Task: estimate the rev-vdW-DF2 result for GaBNSb (R3m).
Answer: formation energy from the elements -0.01 eV/atom